Q: What does r²SCAN give for SrLaPd2As2 in P-3m1?
A: The bare intraband plasma frequency ħω_p is 3.54 eV, the minimum principal-axis bare plasma energy ħω_p,min is 0.53 eV, the lowest plasmon frequency is 12.66 eV, the solar absorptance αs (opaque) is 56 %, the daylight transmittance of a 10 nm film is 40 % and the hyperbolic bandwidth is 0.52 eV.

Task: estimate the r2SCAN+rVV10 result for IrHCl4 in C2/c.
Answer: density of states effective mass of holes 7.3 mₑ, effective density of states in the valence band at 300 K 5e+20 cm^-3 and energy spacing of the two uppermost valence bands 0.04 eV

Task: estimate the r2SCAN+rVV10 result for Bi3TeCl7 in P3m1.
Answer: hole effective mass in the ab plane 3.7 mₑ and c-axis hole effective mass 4.3 mₑ

Q: What does r²SCAN give for LaGa2Al in Ama2?
A: The mean net atomic charge of La from Bader analysis is 1.36 e, the mean net atomic charge of Ga from Bader analysis is -0.70 e and the mean net atomic charge of Al from Bader analysis is 0.03 e.

Task: estimate the r²SCAN result for Mn3CP in Cmcm.
Answer: net spin moment 0.00 Bohr magnetons per atom

Task: estimate the r²SCAN result for Sr3Zn2 in P4/mbm.
Answer: reflectivity at 450 nm 65 %, reflectivity at 550 nm 68 %, reflectivity at 633 nm 71 % and reflectivity at 650 nm 71 %

Q: What does r²SCAN give for PtGeTe in Pca2_1?
A: The effective mass of electrons is 0.50 mₑ.

Task: estimate the HSE result for orthorhombic Tl2Ba2CuO6 in Cmce.
Answer: highest Cu on-site moment magnitude within atom-centered spheres 0.65 μB

Task: estimate the r²SCAN result for Y2Cd3Pb3 in Pmmm.
Answer: imaginary part of the dielectric constant due to interband transitions at 3 eV 10 and imaginary part of the dielectric constant due to interband transitions at 5 eV 6.3

Q: What does r²SCAN give for Ba2MgAu6Al in R-3m?
A: The density of states at the Fermi level is 0.40 per eV per atom.

Q: What does r2SCAN+rVV10 shifted to the HSE06 gap give for NaHg2InS4 in I-42m?
A: The theoretical E_onset − Eg is 0.10 eV, the E_onset (direct absorption, α = 10/μm) is 2.74 eV, the α_direct at λ = 589 nm is 5.9 per μm and the ideal PCE at 0.5 μm absorber thickness (direct transitions only) is 28.0 %.

Q: What does r2SCAN + SOC give for AuAl5S8 in F-43m?
A: The Eg (r2SCAN+SOC) is 1.58 eV.

Q: What does r²SCAN give for WMoNiB2 in Imm2?
A: The elastic modulus c11 is 555 GPa, the elastic modulus c12 is 224 GPa, the elastic modulus c13 is 250 GPa, the elastic modulus c22 is 583 GPa, the elastic modulus c23 is 167 GPa and the elastic modulus c33 is 569 GPa.

Task: estimate the r2SCAN+U result for Rb3WF8 in Cmc2_1.
Answer: mean net atomic charge of Rb from Bader analysis 0.92 e, mean net atomic charge of W from Bader analysis 3.18 e and mean net atomic charge of F from Bader analysis -0.74 e

Q: What does r²SCAN give for ZrPtCu in I4mm?
A: The shear modulus G is 61.9 GPa, the Young's modulus of elasticity is 165 GPa, the Poisson's coefficient ν is 0.34, the density ρ is 11.8 g/cm3, the bulk modulus (K) is 168 GPa and the universal anisotropy factor AU is 0.95.

Q: What does r²SCAN give for ordered Hf0.2Zr0.8N in I4/m?
A: The Hf 5d contribution to N(EF) in states per eV per Hf atom is 0.35, the Zr 4d contribution to N(EF) in states per eV per Zr atom is 0.54 and the N 2p contribution to N(EF) in states per eV per N atom is 0.11.

Q: What does HSE give for Rb2NbI5Cl in I4mm?
A: The theoretical direct gap Eg^dir is 1.52 eV.

Task: estimate the r2SCAN+U result for Tl4MnPu3O12 in Im-3m.
Answer: dNN(Pu–O) 1.97 Å, dNN(Mn–O) 2.28 Å and dNN(Tl–O) 3.01 Å

Task: estimate the r²SCAN result for Ti6MoAl3 in P2_1/m.
Answer: net spin moment 0.00 Bohr magnetons per atom

Task: estimate the HSE result for MnSn2SbSe5 in Cmc21.
Answer: theoretical bandgap energy 0.28 eV

Q: What does r2SCAN + SOC give for K3Mg2PaSe6 in C2/m?
A: The spin-splitting energy ΔE (VB) is 0.00 meV, the valence-band spin-splitting constant is 0.00 eV Å, the conduction-band spin splitting is 0.00 meV and the spin-splitting coefficient αCB is 0.00 eV Å.

Q: What does r²SCAN give for Ni3Pd in I4/mmm?
A: The average atomic basin volume of nickel from Bader analysis is 10.8 Å^3 and the average atomic basin volume of palladium from Bader analysis is 14.7 Å^3.

Q: What does r²SCAN give for D019 YAl3 in P6_3/mmc?
A: The electron occupation of the 4d subshell per yttrium atom is 2.4, the Y 4d-band center vs. EF (occupied states) is -2.12 eV, the electron occupation of the 3p subshell per aluminum atom is 2.1 and the Al 3p-band center vs. EF (occupied states) is -3.21 eV.

Q: What does r2SCAN+U+rVV10 give for RbTlFeCl5 in C2/c?
A: The energy above the convex hull is 74 meV/atom, the density ρ is 3.56 g/cm3 and the formation energy with SOC is -1.337 eV atom⁻¹.

Task: estimate the r²SCAN result for MgVRh2 in Fm-3m.
Answer: atomic volume 14.1 Å^3/atom

Q: What does r²SCAN give for SrYAg2 in Amm2?
A: The average atomic basin volume of strontium from Bader analysis is 20.4 Å^3, the average atomic basin volume of yttrium from Bader analysis is 20.8 Å^3 and the average atomic basin volume of silver from Bader analysis is 34.3 Å^3.

Q: What does r²SCAN give for CaSn(SO4)2 in P-3m1?
A: The electron effective mass mn* (density of states) is 6.0 mₑ, the conduction-band effective DOS at 300 K is 3.7e+20 cm^-3, the energy separation between the two lowest conduction bands is 0.88 eV, the effective mass of holes is 3.8 mₑ, the density of states effective mass of holes is 7.1 mₑ and the effective density of states in the valence band at 300 K is 4.7e+20 cm^-3.

Task: estimate the r2SCAN+rVV10 result for C12H16B2CaO6 in P-1.
Answer: hydrostatic pressure coefficient of the energy gap -97.3 meV/GPa, theoretical band-gap deformation potential dE_g/d ln V 1.57 eV, theoretical dE_g^dir/d ln V 1.13 eV and bulk modulus (K) 16.2 GPa

Task: estimate the r²SCAN result for Ti3RhAl2C in Fd-3m.
Answer: imaginary part of the dielectric constant due to interband transitions at 3 eV 14 and imaginary part of the dielectric constant due to interband transitions at 5 eV 8.6

Q: What does r²SCAN give for BaLa(BO3)2 in R-3?
A: The hyperbolic bandwidth is 0.02 eV and the absorptive part ε2 of the interband dielectric function averaged from 800 to 2500 nm is 1.9.

Task: estimate the r²SCAN result for TiNb11 in Cmmm.
Answer: average atomic basin volume of titanium from Bader analysis 12.1 Å^3 and average atomic basin volume of niobium from Bader analysis 18.5 Å^3

Q: What does r2SCAN+U give for Rb2KFeF6 in Fm-3m?
A: The energy above the convex hull is 0.0 meV/atom and the density ρ is 3.61 g/cm3.